Computed values

Within DD-RSH-CAM, a beryllium-for-germanium substitution in argutite (germanium dioxide) (remark: a further charge may be stable) is found to have a highest stable charge of 0.00 e and a lowest stable charge of -2 e.

Within rev-vdW-DF2, dissociation of adsorbed cyclo[C(CH2)CHCHCHCH] into adsorbed cyclo[C(CH2)CCHCHCH] and adsorbed H on the Al-terminated D023 ZrAl3(110) slab (remark: not checked against measurements) is found to have a reaction energy (each species adsorbed separately) of 0.35 eV.

Within r2SCAN ΔSCF on r2SCAN+rVV10 geometries, an N atom (in C4H12N2Si; bonded to 2 C and Si, and to Ga of the surface) of reacted SiH(NMe2)3 (split into C4H12N2Si (on Ga and O), H (on Ga) and C2H6N (on Ga)) on bare (010) face of beta-Ga2O3 (0.73 nm⁻² coverage) (remark: not checked against measurements; the surface is metastable, as it has a lower form; other products may be lower) is found to have a core-level N 1s binding-energy shift (relative to N bonded to 2 C and Si in gaseous SiH(NMe2)3) of 1.85 eV, an initial-state part of the N 1s shift (relative to N bonded to 2 C and Si in gaseous SiH(NMe2)3) of 3.24 eV and a final-state (screening) part of the N 1s shift (relative to N bonded to 2 C and Si in gaseous SiH(NMe2)3) of -1.39 eV.

Al(CH3)2F_ads → Al(CH3)2_ads + F_ads on aluminum-terminated Ni2Al3(10-11) was studied in r2SCAN+rVV10//rev-vdW-DF2 (remark: the same calculation in rev-vdW-DF2 missed its lab check), where its activation barrier from the adsorbed reactant equals 0.55 eV and its energy of the transition state relative to the gas-phase reactant equals -1.31 eV.

Within r2SCAN-D4/SMD//B3LYP-D4, OH⁻ attack on Si(SiH3)3–Br (molecular model of silicon after a halogen etch) in water with rupture of the Si–Br bond (2 additional explicit water molecules, 1 M etchant, direct pathway without adduct formation) (remark: this method missed its lab check) is found to have a Gibbs energy of the reactant complex relative to the separated reactants (25 °C) of 30.8 kJ/mol and a Gibbs energy of the product complex relative to the separated reactants (25 °C) of -94.2 kJ/mol.

Within r2SCAN+rVV10//rev-vdW-DF2, Ti(cyclo[CCHCHCHCHCH])(C6H6) adsorbed on Si/Ti-terminated Ti5Si3(0001) (remark: the same calculation in rev-vdW-DF2 missed its lab check; run without spin, with rev-vdW-DF2's change with spin added; the program warned about an electronic state) is found to have a formation energy (against Ti(s), CH4(g) and H2(g)) of 10.36 eV.

Fluorine at an interstitial site in diamond (carbon) (defects of charge -1 at 1×10²⁰ cm⁻³, 300 K, single-mode relaxation time approximation, no scattering by free electrons or holes) was studied in HSE06 (partly with r2SCAN force constants) + T-matrix and Boltzmann transport (remark: the same calculation in r2SCAN missed its lab check on dopants that give free carriers; may not be converged in the phonon mesh; from a small supercell, whose images affect the defect strongly; rough, as an atom is too loosely held to be harmonic), where its phonon frequency (below which 50% of the heat is carried) equals 9.5 THz and its phonon mean free path (below which 50% of the heat is carried) equals 700 nm.

An O atom (bonded to 2 In, 1 Ga and 1 Zn; 3.34 Å from the defect) at an O vacancy (charge +2; the missing O was bonded to 2 In and 1 Ga; nearest metals Ga at 2.1 Å, In at 2.4 Å, In at 2.4 Å, In at 3.5 Å and Ga at 3.7 Å) in amorphous phase of In-Ga-Zn-O with 3:2:1 cation stoichiometry was studied in r²SCAN (remark: such values missed their lab check; a learned potential made the glass), where its quadrupole coupling C_Q of ¹⁷O equals 3.44 MHz and its field-gradient asymmetry η equals 0.59.

Within r²SCAN, In substituting for Al at the (211) twin boundary in θ-CuAl2 (solute at the Al site with the most free volume, 1 atom per 0.74 nm²) (remark: not checked against measurements) is found to have a segregation energy from a substitutional site in bulk CuAl2 (negative if bound) of -0.20 eV.

An ordered monolayer of the amine C18H39N (R-NH2 → RNH2*, R = octadecyl) on clean (10-10) facet of GaN was studied in r2SCAN+rVV10 on rev-vdW-DF2 geometries (remark: not checked against measurements; a small difference, which magnifies errors; at one density or more, protons moved, so the layer isn't quite the equation's product), where its reaction energy per added molecule (on going from 2.43 to 3.04 per nm², negative if favourable) equals -3.8 eV and its reaction energy per added molecule (on going from 3.04 to 4.06 per nm², negative if favourable) equals -3.1 eV.

CH2CO* → CH2C* + O* on the Ni/Si-terminated NiSi(010) surface (lattice parameters b < a < c) was studied in harmonic transition-state theory on r2SCAN+rVV10//rev-vdW-DF2 (remark: the same calculation in rev-vdW-DF2 missed its lab check on barriers), where its log10 of the forward rate constant in s⁻¹ (200 °C) equals -3.7, its log10 of the forward rate constant in s⁻¹ (300 °C) equals -0.7, its log10 of the forward rate constant in s⁻¹ (400 °C) equals 1.3, its log10 of the backward rate constant in s⁻¹ (300 °C, per site at unit coverages) equals -8.8 and its log10 of the reaction probability per collision from the gas (300 °C) equals 0.0.

The reaction Si-Si + HBr → Si-Br + H-Si of one molecule with one Si-Si bond in silicon (amorphous, hydrogenated, 10 at.% H, cell formula H12Si108) (at one 2.43 Å bond picked for a low product, with the attacked Si bonded to 4 Si, and the leaving Si to 4 Si at angles of 62°, 91° and 119° to the bond, in the product) was studied in r2SCAN+rVV10 (remark: a learned potential made the glass; the molecule falls apart with no barrier), where its Bader charge of the attacked Si equals 0.00 e, its Bader charge of the leaving Si equals 0.69 e, its Bader charge of the molecule's Br equals -0.70 e and its Bader charge of the transferred H equals -0.62 e.